Relaxed structures from a DFT study of the reaction WCl5 → WCl4* + Cl* (dissociative adsorption) on bare W(110)

They can include metastable forms and reference structures, such as a clean host or a free molecule. Learned potentials proposed many of the starting structures, and made any amorphous part.

A slab (Cl5W65, net moment 0.7 μB), relaxed in r2SCAN+rVV10 with the first 32 atoms held:
70
Lattice="10.9511 0 0 -3.6504 10.3248 0 0 0 27.5" pbc="T T F"
W 0.913 1.291 6
W 3.65 1.291 6
W 6.388 1.291 6
W 9.126 1.291 6
W 0 3.872 6
W 2.738 3.872 6
W 5.475 3.872 6
W 8.213 3.872 6
W -0.913 6.453 6
W 1.825 6.453 6
W 4.563 6.453 6
W 7.301 6.453 6
W -1.825 9.034 6
W 0.913 9.034 6
W 3.65 9.034 6
W 6.388 9.034 6
W 0 0 8.235
W 2.738 0 8.235
W 5.476 0 8.235
W 8.213 0 8.235
W -0.913 2.581 8.235
W 1.825 2.581 8.235
W 4.563 2.581 8.235
W 7.301 2.581 8.235
W -1.825 5.162 8.235
W 0.913 5.162 8.235
W 3.65 5.162 8.235
W 6.388 5.162 8.235
W -2.738 7.744 8.235
W 0 7.744 8.235
W 2.738 7.744 8.235
W 5.475 7.744 8.235
W 0.906 1.28 10.459
W 3.632 1.299 10.485
W 6.368 1.305 10.483
W 9.11 1.295 10.468
W 0.016 3.86 10.481
W 2.736 3.876 10.483
W 5.461 3.886 10.495
W 8.215 3.87 10.47
W -0.898 6.439 10.474
W 1.841 6.449 10.483
W 4.583 6.477 10.465
W 7.306 6.453 10.479
W -1.82 9.023 10.467
W 0.909 9.039 10.477
W 3.648 9.041 10.48
W 6.39 9.054 10.469
W 5.464 0.017 12.635
W 7.284 2.581 12.632
W 9.984 2.564 12.611
W 6.465 5.137 12.635
W -1.82 5.168 12.621
W -2.714 7.732 12.618
W -0.003 7.74 12.629
W 2.688 7.791 12.626
W 5.459 7.778 12.645
W -0.912 10.286 12.624
W 4.534 10.31 12.638
W 7.276 10.291 12.58
W 1.783 2.526 12.693
W 3.63 5.197 12.726
W 4.515 2.593 12.776
W 0.947 5.135 12.774
Cl 5.281 6.143 14.521
W 2.695 4.037 14.905
Cl 1.42 2.031 15.1
Cl 4.666 2.642 15.239
Cl 0.573 5.235 15.194
Cl 3.283 5.111 16.87

A slab (Cl5W65, net moment 0.6 μB), relaxed in r2SCAN+rVV10 with the first 32 atoms held:
70
Lattice="10.9511 0 0 -3.6504 10.3248 0 0 0 27.5" pbc="T T F"
W 0.913 1.291 6
W 3.65 1.291 6
W 6.388 1.291 6
W 9.126 1.291 6
W 0 3.872 6
W 2.738 3.872 6
W 5.475 3.872 6
W 8.213 3.872 6
W -0.913 6.453 6
W 1.825 6.453 6
W 4.563 6.453 6
W 7.301 6.453 6
W -1.825 9.034 6
W 0.913 9.034 6
W 3.65 9.034 6
W 6.388 9.034 6
W 0 0 8.235
W 2.738 0 8.235
W 5.476 0 8.235
W 8.213 0 8.235
W -0.913 2.581 8.235
W 1.825 2.581 8.235
W 4.563 2.581 8.235
W 7.301 2.581 8.235
W -1.825 5.162 8.235
W 0.913 5.162 8.235
W 3.65 5.162 8.235
W 6.388 5.162 8.235
W -2.738 7.744 8.235
W 0 7.744 8.235
W 2.738 7.744 8.235
W 5.475 7.744 8.235
W 0.918 1.281 10.489
W 3.649 1.271 10.474
W 6.395 1.286 10.459
W 9.112 1.3 10.484
W 0.014 3.864 10.468
W 2.746 3.866 10.466
W 5.494 3.88 10.474
W 8.228 3.895 10.457
W 1.837 6.443 10.468
W -0.91 6.451 10.489
W 4.574 6.451 10.489
W 7.294 6.466 10.481
W -1.84 9.037 10.482
W 0.896 9.013 10.457
W 3.637 9.045 10.484
W 6.366 9.05 10.492
W 10.944 0.002 12.64
W -0.872 2.586 12.62
W 1.826 2.588 12.634
W 4.566 2.579 12.643
W 0.936 5.145 12.639
W -1.792 5.171 12.6
W 3.644 5.16 12.634
W 0.002 7.71 12.6
W 2.746 7.704 12.62
W 5.472 7.749 12.639
W 8.199 7.754 12.636
W 7.332 2.616 12.661
W 6.382 5.186 12.682
W -0.936 10.323 12.682
W 1.802 10.284 12.662
W 8.153 0.043 12.82
W 6.133 1.475 14.809
Cl 7.228 3.8 14.873
Cl 0.666 9.992 14.88
Cl 4.138 2.884 15.032
Cl 8.114 0.069 15.252
Cl 6.077 1.525 17.185

A slab (Cl5W65), relaxed in r2SCAN+rVV10 with the first 32 atoms held:
70
Lattice="10.9511 0 0 -3.6504 10.3248 0 0 0 27.5" pbc="T T F"
W 0.913 1.291 6
W 3.65 1.291 6
W 6.388 1.291 6
W 9.126 1.291 6
W 0 3.872 6
W 2.738 3.872 6
W 5.475 3.872 6
W 8.213 3.872 6
W -0.913 6.453 6
W 1.825 6.453 6
W 4.563 6.453 6
W 7.301 6.453 6
W -1.825 9.034 6
W 0.913 9.034 6
W 3.65 9.034 6
W 6.388 9.034 6
W 0 0 8.235
W 2.738 0 8.235
W 5.476 0 8.235
W 8.213 0 8.235
W -0.913 2.581 8.235
W 1.825 2.581 8.235
W 4.563 2.581 8.235
W 7.301 2.581 8.235
W -1.825 5.162 8.235
W 0.913 5.162 8.235
W 3.65 5.162 8.235
W 6.388 5.162 8.235
W -2.738 7.744 8.235
W 0 7.744 8.235
W 2.738 7.744 8.235
W 5.475 7.744 8.235
W 0.905 1.284 10.461
W 3.634 1.265 10.461
W 6.373 1.279 10.474
W 9.117 1.294 10.469
W 0.005 3.873 10.481
W 2.747 3.861 10.506
W 5.475 3.879 10.48
W 8.204 3.886 10.476
W 1.842 6.441 10.49
W -0.898 6.455 10.454
W 4.584 6.451 10.498
W 7.316 6.482 10.458
W -1.823 9.035 10.485
W 0.921 9.022 10.472
W 3.65 9.029 10.49
W 6.381 9.042 10.473
W 2.73 0.003 12.601
W 8.226 0.02 12.627
W 10.946 0.008 12.631
W -0.894 2.545 12.6
W 0.018 7.736 12.632
W 2.728 7.733 12.629
W -2.71 7.769 12.598
W 1.823 2.543 12.679
W 4.552 2.514 12.665
W 7.317 2.61 12.66
W -1.783 5.162 12.65
W 0.838 5.199 12.66
W 6.423 5.238 12.658
W 5.438 7.757 12.704
W 1.857 10.323 12.709
W 3.689 5.084 12.771
Cl 1.952 4.253 14.591
W 5.4 3.929 14.686
Cl 7.867 4.006 14.736
Cl 4.998 1.394 14.939
Cl 5.901 6.526 14.914
Cl 4.492 4.09 16.809

A slab (Cl5W65), relaxed in r2SCAN+rVV10 with the first 32 atoms held:
70
Lattice="10.9511 0 0 -3.6504 10.3248 0 0 0 27.5" pbc="T T F"
W 0.913 1.291 6
W 3.65 1.291 6
W 6.388 1.291 6
W 9.126 1.291 6
W 0 3.872 6
W 2.738 3.872 6
W 5.476 3.872 6
W 8.213 3.872 6
W -0.913 6.453 6
W 1.825 6.453 6
W 4.563 6.453 6
W 7.301 6.453 6
W -1.825 9.034 6
W 0.913 9.034 6
W 3.65 9.034 6
W 6.388 9.034 6
W 0 0 8.235
W 2.738 0 8.235
W 5.476 0 8.235
W 8.213 0 8.235
W -0.913 2.581 8.235
W 1.825 2.581 8.235
W 4.563 2.581 8.235
W 7.301 2.581 8.235
W -1.825 5.162 8.235
W 0.913 5.162 8.235
W 3.65 5.162 8.235
W 6.388 5.162 8.235
W -2.738 7.744 8.235
W 0 7.744 8.235
W 2.738 7.744 8.235
W 5.476 7.744 8.235
W 0.908 1.287 10.476
W 3.639 1.268 10.47
W 6.37 1.295 10.483
W 9.105 1.3 10.47
W 0 3.871 10.474
W 2.745 3.855 10.479
W 5.476 3.873 10.495
W 8.205 3.891 10.48
W 1.846 6.442 10.471
W 4.584 6.446 10.487
W -0.908 6.455 10.478
W 7.313 6.478 10.465
W -1.824 9.035 10.456
W 0.913 9.028 10.477
W 3.65 9.033 10.462
W 6.386 9.04 10.478
W 0 0.037 12.617
W 8.217 0.009 12.617
W 1.764 2.602 12.629
W 10.022 2.576 12.629
W -1.766 5.138 12.631
W 0.929 5.164 12.63
W -2.687 7.749 12.645
W 0 7.707 12.619
W 2.735 7.732 12.615
W 5.429 7.825 12.641
W 1.869 10.242 12.636
W -0.958 10.324 12.645
W 4.523 2.568 12.717
W 6.43 5.177 12.732
W 7.265 2.614 12.76
W 3.676 5.112 12.769
Cl 4.167 0.66 14.563
Cl 6.795 7.126 14.566
W 5.528 3.91 14.743
Cl 7.308 2.32 15.175
Cl 3.596 5.302 15.192
Cl 5.894 4.342 17.037

A slab (Cl5W65, net moment 0.3 μB), relaxed in r2SCAN+rVV10 with the first 32 atoms held:
70
Lattice="10.9511 0 0 -3.6504 10.3248 0 0 0 27.5" pbc="T T F"
W 0.913 1.291 6
W 3.65 1.291 6
W 6.388 1.291 6
W 9.126 1.291 6
W 0 3.872 6
W 2.738 3.872 6
W 5.475 3.872 6
W 8.213 3.872 6
W -0.913 6.453 6
W 1.825 6.453 6
W 4.563 6.453 6
W 7.301 6.453 6
W -1.825 9.034 6
W 0.913 9.034 6
W 3.65 9.034 6
W 6.388 9.034 6
W 0 0 8.235
W 2.738 0 8.235
W 5.476 0 8.235
W 8.213 0 8.235
W -0.913 2.581 8.235
W 1.825 2.581 8.235
W 4.563 2.581 8.235
W 7.301 2.581 8.235
W -1.825 5.162 8.235
W 0.913 5.162 8.235
W 3.65 5.162 8.235
W 6.388 5.162 8.235
W -2.738 7.744 8.235
W 0 7.744 8.235
W 2.738 7.744 8.235
W 5.475 7.744 8.235
W 0.917 1.293 10.48
W 3.636 1.297 10.49
W 6.374 1.276 10.457
W 9.124 1.283 10.471
W 5.485 3.847 10.479
W -0.006 3.879 10.483
W 2.75 3.875 10.479
W 8.204 3.899 10.474
W -0.905 6.455 10.47
W 1.822 6.451 10.466
W 4.565 6.456 10.477
W 7.313 6.465 10.468
W -1.826 9.041 10.492
W 0.906 9.035 10.481
W 3.663 9.026 10.477
W 6.369 9.039 10.475
W -0.911 2.594 12.584
W 0.9 5.153 12.63
W 3.595 5.18 12.602
W -0.008 7.731 12.634
W 2.727 7.736 12.626
W -2.719 7.752 12.593
W 1.808 10.31 12.596
W 10.937 0.021 12.659
W 7.298 2.545 12.652
W 1.811 2.599 12.669
W 4.568 2.597 12.742
W 6.378 5.203 12.656
W 5.45 7.758 12.684
W -0.866 10.291 12.67
W 4.602 10.323 12.686
W -1.823 5.162 12.77
Cl 1.506 0.9 14.585
W 6.826 3.857 14.74
Cl 7.79 1.524 14.981
Cl 5.877 6.193 14.99
Cl 4.705 2.865 15.297
Cl 8.948 4.854 15.304

A slab (Cl5W65, net moment 0.3 μB), relaxed in r2SCAN+rVV10 with the first 32 atoms held:
70
Lattice="10.9511 0 0 -3.6504 10.3248 0 0 0 27.5" pbc="T T F"
W 0.913 1.291 6
W 3.65 1.291 6
W 6.388 1.291 6
W 9.126 1.291 6
W 0 3.872 6
W 2.738 3.872 6
W 5.475 3.872 6
W 8.213 3.872 6
W -0.913 6.453 6
W 1.825 6.453 6
W 4.563 6.453 6
W 7.301 6.453 6
W -1.825 9.034 6
W 0.913 9.034 6
W 3.65 9.034 6
W 6.388 9.034 6
W 0 0 8.235
W 2.738 0 8.235
W 5.476 0 8.235
W 8.213 0 8.235
W -0.913 2.581 8.235
W 1.825 2.581 8.235
W 4.563 2.581 8.235
W 7.301 2.581 8.235
W -1.825 5.162 8.235
W 0.913 5.162 8.235
W 3.65 5.162 8.235
W 6.388 5.162 8.235
W -2.738 7.744 8.235
W 0 7.744 8.235
W 2.738 7.744 8.235
W 5.475 7.744 8.235
W 0.926 1.284 10.48
W 3.651 1.277 10.467
W 6.411 1.295 10.484
W 9.136 1.305 10.461
W 0.002 3.877 10.475
W 2.743 3.874 10.474
W 5.485 3.864 10.505
W 8.206 3.883 10.484
W 1.827 6.447 10.47
W -0.913 6.451 10.482
W 4.559 6.459 10.496
W 7.31 6.452 10.459
W -1.833 9.043 10.481
W 0.908 9.019 10.467
W 3.621 9.034 10.473
W 6.393 9.036 10.474
W -0.899 2.604 12.6
W 1.821 2.581 12.627
W 4.543 2.605 12.631
W 0.92 5.151 12.631
W 3.578 5.207 12.65
W 9.107 5.152 12.639
W -0.014 7.717 12.601
W 5.519 7.716 12.587
W 8.211 7.719 12.628
W 4.603 10.323 12.641
W 2.717 0.013 12.679
W 5.446 0.006 12.665
W 6.423 5.148 12.684
W -3.622 10.303 12.692
W 7.354 2.549 12.772
W 2.746 7.742 12.76
Cl 4.835 4.319 14.559
W 3.23 10.266 14.74
Cl 5.76 10.074 14.946
Cl 4.384 0.135 15.013
Cl 7.246 2.248 15.319
Cl 2.976 7.941 15.296

A slab (Cl5W65), relaxed in r2SCAN+rVV10 with the first 32 atoms held:
70
Lattice="10.9511 0 0 -3.6504 10.3248 0 0 0 27.5" pbc="T T F"
W 0.913 1.291 6
W 3.65 1.291 6
W 6.388 1.291 6
W 9.126 1.291 6
W 0 3.872 6
W 2.738 3.872 6
W 5.475 3.872 6
W 8.213 3.872 6
W -0.913 6.453 6
W 1.825 6.453 6
W 4.563 6.453 6
W 7.301 6.453 6
W -1.825 9.034 6
W 0.913 9.034 6
W 3.65 9.034 6
W 6.388 9.034 6
W 0 0 8.235
W 2.738 0 8.235
W 5.476 0 8.235
W 8.213 0 8.235
W -0.913 2.581 8.235
W 1.825 2.581 8.235
W 4.563 2.581 8.235
W 7.301 2.581 8.235
W -1.825 5.162 8.235
W 0.913 5.162 8.235
W 3.65 5.162 8.235
W 6.388 5.162 8.235
W -2.738 7.744 8.235
W 0 7.744 8.235
W 2.738 7.744 8.235
W 5.475 7.744 8.235
W 0.916 1.293 10.484
W 3.646 1.294 10.498
W 6.389 1.277 10.462
W 9.124 1.298 10.48
W 5.486 3.848 10.462
W -0.008 3.879 10.482
W 2.737 3.866 10.485
W 8.204 3.886 10.494
W -0.902 6.452 10.468
W 1.827 6.451 10.462
W 4.568 6.453 10.481
W 7.309 6.463 10.464
W -1.821 9.028 10.468
W 0.906 9.034 10.486
W 3.665 9.026 10.483
W 6.382 9.039 10.47
W 0.927 5.163 12.625
W 3.611 5.164 12.607
W 2.743 7.73 12.637
W -2.706 7.779 12.583
W 0.028 7.76 12.622
W 1.868 10.289 12.617
W 4.588 10.279 12.645
W 7.305 10.306 12.612
W -0.872 2.527 12.671
W 1.756 2.606 12.679
W 4.59 2.56 12.67
W 7.257 2.587 12.701
W -1.795 5.194 12.712
W 6.366 5.191 12.679
W 5.466 7.749 12.715
W -0.884 10.31 12.677
Cl 3.038 1.69 14.582
Cl 8.566 1.985 14.797
W 7.217 4.136 14.796
Cl 6.111 6.468 14.94
Cl -1.687 5.237 15.239
Cl 5.683 3.345 16.309

A slab (Cl5W65), relaxed in r2SCAN+rVV10 with the first 32 atoms held:
70
Lattice="10.9511 0 0 -3.6504 10.3248 0 0 0 27.5" pbc="T T F"
W 0.913 1.291 6
W 3.65 1.291 6
W 6.388 1.291 6
W 9.126 1.291 6
W 0 3.872 6
W 2.738 3.872 6
W 5.476 3.872 6
W 8.213 3.872 6
W -0.913 6.453 6
W 1.825 6.453 6
W 4.563 6.453 6
W 7.301 6.453 6
W -1.825 9.034 6
W 0.913 9.034 6
W 3.65 9.034 6
W 6.388 9.034 6
W 0 0 8.235
W 2.738 0 8.235
W 5.476 0 8.235
W 8.213 0 8.235
W -0.913 2.581 8.235
W 1.825 2.581 8.235
W 4.563 2.581 8.235
W 7.301 2.581 8.235
W -1.825 5.162 8.235
W 0.913 5.162 8.235
W 3.65 5.162 8.235
W 6.388 5.162 8.235
W -2.738 7.744 8.235
W 0 7.744 8.235
W 2.738 7.744 8.235
W 5.476 7.744 8.235
W 8.223 3.902 10.445
W 0.901 9.011 10.45
W 0.914 1.288 10.482
W 3.657 1.281 10.491
W 6.387 1.29 10.465
W 9.117 1.298 10.475
W 0.015 3.868 10.468
W 2.749 3.874 10.47
W 5.488 3.872 10.496
W 1.834 6.447 10.481
W -0.911 6.454 10.483
W 4.562 6.455 10.498
W 7.293 6.46 10.482
W -1.842 9.039 10.475
W 3.634 9.037 10.499
W 6.366 9.036 10.463
W -0.918 2.632 12.595
W 0.929 5.14 12.645
W -1.798 5.177 12.604
W 3.644 5.153 12.635
W -0.03 7.732 12.598
W 8.193 7.742 12.63
W 5.485 7.757 12.631
W -0.896 10.259 12.632
W 8.269 0.04 12.709
W 10.934 0.014 12.655
W 1.802 2.596 12.661
W 4.538 2.569 12.709
W 7.336 2.617 12.657
W 6.361 5.175 12.707
W 2.753 7.738 12.704
W 1.791 10.299 12.681
Cl 1.481 0.853 14.556
W 6.411 1.306 14.691
Cl 7.182 3.833 14.89
Cl 2.024 9.175 14.952
Cl 8.475 0.264 15.273
Cl 4.394 2.426 15.271
